Formula  System  Functional  Remark  Initial-state Ga 2p BE shift vs. the perfect crystal (avg. of 2 atoms, 2.7 Å from defect center) [eV]  In 3d binding energy shift relative to defect-free bulk in the initial-state approximation (single atom 2.8 Å from the defect centre) [eV]  In 3d binding energy shift relative to defect-free bulk in the initial-state approximation (single atom 2.9 Å from the defect centre) [eV]
CuAu-type InGaAs2  Te_{As}, q = +1, mostly random alloy modeled by alternating In/Ga (001) layers  r²SCAN  such values missed their lab check, which had only other elements; one k-point can split like atoms by about 0.3 eV  0.43  0.43  0.43